Computed values

Within ωB97M-V/SMD//B3LYP-D4, attack by OH⁻(aq) on the SiON model cluster Si(OH)3-OSi(NH2)3 with rupture of the Si–O bond (3 additional explicit water molecules, 1 M etchant, associative mechanism) (remark: this method missed its lab check) is found to have an electronic energy of the reactant complex relative to the separated reactants of -96.7 kJ/mol, an electronic energy of the first transition state relative to the separated reactants (Si-O forms) of -35.2 kJ/mol, an electronic energy of the intermediate relative to the separated reactants (adduct) of -74.9 kJ/mol, an electronic energy of the second transition state relative to the separated reactants (Si-O breaks) of -57.3 kJ/mol and an electronic energy of the product complex relative to the separated reactants of -91.2 kJ/mol.
aqueous-phase Ta–O bond scission by HF + H3O⁺ in the Ta2O5 model cluster TaO(OH)2-OTaO(OH)2 (reactants plus 3 explicit H2O, preformed etchant complex conc. 1 M, incoming group attaches to the metal first) was studied in ωB97M-V/SMD//B3LYP-D4 (remark: this method missed its lab check; includes the metal's uptake of water; the metal may hold too few waters; forms with a further bridge, which can be much lower, were left out), where its electronic energy of the reactant complex relative to the separated reactants equals -193.8 kJ/mol.
Within ωB97M-V/SMD//B3LYP-D4, the aqueous SiF3-SiH3 + H3O⁺ reaction (acid hydrolysis of the Si–Si bond in a cluster model of silicon) (3 additional explicit water molecules, 1 M etchant, associative mechanism) (remark: this method missed its lab check; probably too high, as the hydronium must stay beside the bond) is found to have an electronic energy of the reactant complex relative to the separated reactants of -22.6 kJ/mol, an electronic energy of the first transition state relative to the separated reactants (Si-O forms and H transfer) of 33.0 kJ/mol, an electronic energy of the intermediate relative to the separated reactants (adduct) of -6.6 kJ/mol, an electronic energy of the second transition state relative to the separated reactants (Si-Si breaks and H transfer) of 100.7 kJ/mol and an electronic energy of the product complex relative to the separated reactants of -115.9 kJ/mol.
the breaking of the Si-N bond in a cluster model of SiBN, SiF3-NHBH2, on reaction with H3PO4 in the aqueous phase (3 additional explicit water molecules, 1 M etchant, associative mechanism) was studied in ωB97M-V/SMD//B3LYP-D4 (remark: this method missed its lab check), where its electronic energy of the reactant complex relative to the separated reactants equals -36.1 kJ/mol, its electronic energy of the first transition state relative to the separated reactants (Si-O forms) equals -35.7 kJ/mol, its electronic energy of the first intermediate relative to the separated reactants (adduct) equals -52.8 kJ/mol, its electronic energy of the second transition state relative to the separated reactants (H transfer) equals 0.1 kJ/mol, its electronic energy of the second intermediate relative to the separated reactants (adduct) equals -36.0 kJ/mol and its electronic energy of the third transition state relative to the separated reactants (Si-N breaks) equals -34.3 kJ/mol.
the aqueous cleavage of the Si-F bond of Si(OH)3-F by acid hydrolysis with H3O⁺ (6 further explicit waters, etchant at 1 mol/L, associative path) was studied in ωB97M-V/SMD//B3LYP-D4 (remark: this method missed its lab check; probably too high, as the hydronium must stay beside the bond), where its electronic energy of the reactant complex relative to the separated reactants equals -49.0 kJ/mol, its electronic energy of the first transition state relative to the separated reactants (Si-O forms) equals -24.0 kJ/mol, its electronic energy of the first intermediate relative to the separated reactants (adduct) equals -40.0 kJ/mol, its electronic energy of the second transition state relative to the separated reactants (H transfer) equals -21.8 kJ/mol, its electronic energy of the second intermediate relative to the separated reactants (adduct) equals -22.8 kJ/mol and its electronic energy of the third transition state relative to the separated reactants (Si-F breaks and 2 H transfers) equals 4.7 kJ/mol.
the aqueous Ge(OH)3-OGe(OH)3 + F⁻ reaction (Ge–O cleavage, GeO2 cluster model) (4 additional explicit water molecules, 1 M etchant, associative mechanism) was studied in ωB97M-V/SMD//B3LYP-D4 (remark: this method missed its lab check), where its electronic energy of the reactant complex relative to the separated reactants equals -92.9 kJ/mol, its electronic energy of the first transition state relative to the separated reactants (Ge-F forms) equals -77.4 kJ/mol, its electronic energy of the first intermediate relative to the separated reactants (adduct) equals -99.0 kJ/mol, its electronic energy of the second transition state relative to the separated reactants (H transfer) equals -30.9 kJ/mol, its electronic energy of the second intermediate relative to the separated reactants (adduct) equals -47.9 kJ/mol and its electronic energy of the third transition state relative to the separated reactants (Ge-O breaks and H transfer) equals -30.8 kJ/mol.
Al-O bond scission in Al(OH)2(H2O)-OSi(OH)3 (Al silicate cluster model) by aqueous HF in the presence of H3O⁺ (reactants plus 3 explicit H2O, preformed etchant complex conc. 1 M, incoming group attaches to the metal first) was studied in ωB97M-V/SMD//B3LYP-D4 (remark: this method missed its lab check; includes the metal's uptake of water; the metal may hold too few waters; forms with a further bridge, which can be much lower, were left out), where its electronic energy of the reactant complex relative to the separated reactants equals -155.5 kJ/mol and its electronic energy of the third transition state relative to the separated reactants (Al-O breaks) equals -126.1 kJ/mol.
Within ωB97M-V/SMD//B3LYP-D4, the breaking of the Al-N bond in a cluster model of AlN, Al(OH)F(H2O)-NHAl(OH)2(H2O), on reaction with H3PO4 in the aqueous phase (plus 3 explicit H2O, etchant conc. 1 M, route beginning with attachment of the incoming group to the metal) (remark: this method missed its lab check; includes the metal's uptake of water; the metal may hold too few waters; forms with a further bridge, which can be much lower, were left out) is found to have an electronic energy of the reactant complex relative to the separated reactants of -116.1 kJ/mol, an electronic energy of the first transition state relative to the separated reactants (Al-O forms) of -104.8 kJ/mol, an electronic energy of the intermediate relative to the separated reactants (with the bond whole and a new group other than water on the metal) of -166.3 kJ/mol and an electronic energy of the product complex relative to the separated reactants of -207.4 kJ/mol.
Within ωB97M-V/SMD//B3LYP-D4, the aqueous cleavage of the Si-O bond of Si(OSiH3)2(O⁻)-OSiH3 (a cluster model of SiO2 in an alkali) by F⁻ (3 additional explicit water molecules, 1 M etchant, associative mechanism) (remark: this method missed its lab check; continuum solvation is poor at so high a charge) is found to have an electronic energy of the reactant complex relative to the separated reactants of -51.2 kJ/mol, an electronic energy of the first transition state relative to the separated reactants (Si-F forms) of -12.9 kJ/mol, an electronic energy of the intermediate relative to the separated reactants (adduct) of -25.1 kJ/mol and an electronic energy of the product complex relative to the separated reactants of -29.5 kJ/mol.
Within ωB97M-V/SMD//B3LYP-D4, Si(OSiH3)F2–OSiH3 + H3O⁺(aq) (Si–O acid hydrolysis, SiO2 cluster model) (2 additional explicit water molecules, 1 M etchant, associative mechanism) (remark: this method missed its lab check; probably too high, as the hydronium must stay beside the bond) is found to have an electronic energy of the reactant complex relative to the separated reactants of -23.7 kJ/mol, an electronic energy of the first transition state relative to the separated reactants (Si-O forms) of 8.1 kJ/mol, an electronic energy of the first intermediate relative to the separated reactants (adduct) of -4.1 kJ/mol, an electronic energy of the second transition state relative to the separated reactants (H transfer) of 23.0 kJ/mol, an electronic energy of the second intermediate relative to the separated reactants (adduct) of 14.5 kJ/mol and an electronic energy of the third intermediate relative to the separated reactants (adduct) of 20.0 kJ/mol.
Within ωB97M-V/SMD//B3LYP-D4, the Si-C bond-breaking step in wet etching of low-k OSG (modeled by the Si(OH)3-CH3 cluster) by aqueous F⁻ (4 additional explicit water molecules, 1 M etchant, associative mechanism) (remark: this method missed its lab check) is found to have an electronic energy of the reactant complex relative to the separated reactants of -62.0 kJ/mol, an electronic energy of the first transition state relative to the separated reactants (Si-F forms) of -17.8 kJ/mol, an electronic energy of the intermediate relative to the separated reactants (adduct) of -32.8 kJ/mol, an electronic energy of the second transition state relative to the separated reactants (Si-C breaks and H transfer) of 99.9 kJ/mol and an electronic energy of the product complex relative to the separated reactants of -126.9 kJ/mol.
the aqueous cleavage of the Si-Si bond of SiH(OSiH3)2-SiH3 (a cluster model of silicon's native oxide) by HF2⁻ with NH4⁺ (3 further explicit waters, etchant at 1 mol/L, its parts already together, associative path) was studied in ωB97M-V/SMD//B3LYP-D4 (remark: this method missed its lab check), where its electronic energy of the reactant complex relative to the separated reactants equals -19.0 kJ/mol, its electronic energy of the first transition state relative to the separated reactants (Si-F forms and 2 H transfers) equals -10.1 kJ/mol, its electronic energy of the intermediate relative to the separated reactants (adduct) equals -35.6 kJ/mol, its electronic energy of the second transition state relative to the separated reactants (Si-Si breaks and 2 H transfers) equals 9.5 kJ/mol and its electronic energy of the product complex relative to the separated reactants equals -189.0 kJ/mol.
AlF2(H2O)–OAl(OH)2(H2O) + H3O⁺(aq) (Al–O acid hydrolysis, Al2O3 cluster model) (1 M etchant, +3 explicit H2O, hydrolytic cleavage) was studied in ωB97M-V/SMD//B3LYP-D4 (remark: this method missed its lab check; includes the metal's uptake of water; the metal may hold too few waters; forms with a further bridge, which can be much lower, were left out), where its electronic energy of the reactant complex relative to the separated reactants equals -141.5 kJ/mol, its electronic energy of the transition state relative to the separated reactants (Al-O breaks) equals -93.3 kJ/mol and its electronic energy of the product complex relative to the separated reactants equals -118.4 kJ/mol.
Within ωB97M-V/SMD//B3LYP-D4, the aqueous cleavage of the Mo-O bond of MoO2(OH)-OMoO2OH (a cluster model of MoO3) by acetic acid (3 further explicit waters, etchant at 1 mol/L, a path on which the metal first binds the new group) (remark: this method missed its lab check; includes the metal's uptake of water; the metal may hold too few waters; forms with a further bridge, which can be much lower, were left out) is found to have an electronic energy of the reactant complex relative to the separated reactants of -80.7 kJ/mol, an electronic energy of the second transition state relative to the separated reactants (Mo-O forms) of -68.8 kJ/mol and an electronic energy of the second intermediate relative to the separated reactants (with the bond whole and a new group other than water on the metal) of -88.4 kJ/mol.
Within ωB97M-V/SMD//B3LYP-D4, the aqueous cleavage of the Si-C bond of SiF3-C2H5 (a cluster model of a low-k film, as made or after a plasma) by acid hydrolysis with H3O⁺ (3 further explicit waters, etchant at 1 mol/L, associative path) (remark: this method missed its lab check; probably too high, as the hydronium must stay beside the bond) is found to have an electronic energy of the reactant complex relative to the separated reactants of -19.8 kJ/mol, an electronic energy of the first transition state relative to the separated reactants (Si-O forms) of -3.5 kJ/mol, an electronic energy of the intermediate relative to the separated reactants (adduct) of -5.9 kJ/mol, an electronic energy of the second transition state relative to the separated reactants (Si-O forms, Si-C breaks and 3 H transfers) of 117.0 kJ/mol and an electronic energy of the product complex relative to the separated reactants of -91.9 kJ/mol.